When ordered Fr4HgAs1.5P0.5 in Pm is calculated with r2SCAN+D4+SOC (remark: doubtful: it includes the strain energy of another functional's geometry), the excess enthalpy over a mechanical mixture of R-3m Fr4HgP2 and R-3m Fr4HgAs2 is 0.411 meV/atom. When Li_{Au} in Au2Ag7Sn3 in Amm2 (1/6 substitution) is calculated with r²SCAN (remark: doubtful: it includes the strain energy of another functional's geometry), the energy of substitution is -0.68 eV. We ran rVV10 on MoReS3Se in Cm and found that its ΔEf is -0.58 eV/atom. We ran r2SCAN+rVV10 on CuNiV2O7 in Cc and found that its max. atomic spin moment ms is 1.638 μ_B and its excess enthalpy over a mechanical mixture of C2/c Cu2V2O7 and C2/c Ni2V2O7 is 0.816 meV/atom. We ran MACE-MPA-0 (machine-learned potential) on Fe4IrAl5 in P4/mmm and found that its bulk modulus B0 is 153 GPa. When Cd_{Y} in YSc2InN4 in C2/m (1/4 substitution) is calculated with r²SCAN, the a is 10.39 angstrom, the b lattice parameter is 4.629 angstrom, the unit cell dimension c is 9.240 angstrom, the mean dopant-site bond length (CN = 6) is 2.382 angstrom and the relative change in volume per atom is -0.852 %. When Sb_{Ni} in Ni2Mn3O8 in C2/m (1/8 substitution) is calculated with HSE06 (remark: doubtful: the run may have ended in a false, metastable or unconverged electronic or spin state), the energy of substitution is 2.13 eV. When Fr2PdBr6 in Fm-3m is calculated with BEEF-vdW (remark: doubtful), the harmonic average of the effective mass of holes over crystal directions is 1.961 m_e. When neutral V_{Cu} in Pt2CuAl in I4/mmm (supercell of 32 atoms) is calculated with GGA-PBEsol, the D(E) averaged from about 0.4 eV below to about 0.4 eV above EF is 0.279 states/eV per atom. When a neutral Cd vacancy in Sr2CdAs2 in Cmc21 (30-atom cell) is calculated with HSE06, the computed largest energy gap near the Fermi level is 1.246 eV and the computed E_gap (HOMO-LUMO) is 0.000 eV. We ran r²SCAN on HgBi2(10-10) surface in P-3m1 (slab thickness = 11.7 Å) and found that its surface energy γ is 0.47 J m⁻². When Y3Fe2B2N3 in I4/mmm is calculated with HSE06, the computed band-gap energy is 0.00 eV. We ran HSE06 on Sr3YZn4(1 1 0) surface in P4/mmm (slab thickness = 13.2 Å) and found that its D(E) averaged from about 0.2 eV below to about 0.2 eV above EF is 0.711 states/eV per atom. When Rh3Si(1 0 1) surface in I4/mcm (slab thickness = 8.6 Å) is calculated with HSEsol, the D(E) averaged from about 0.2 eV below to about 0.2 eV above EF is 0.530 states/eV per atom. We ran HSE03 on a (101) film of Ti4PtZn (about 9 Å thick, with Hf for the outermost Ti) and found that its work function φ is 3.10 eV. When Ti3CrRu4(1 1 0) surface in P4/mmm (slab thickness = 10.7 Å) is calculated with r²SCAN, the D(E) averaged from about 0.2 eV below to about 0.2 eV above EF is 0.759 states/eV per atom, the spin polarization P close to the Fermi level is 20.99 % and the max. atomic spin moment ms is 3.248 μ_B.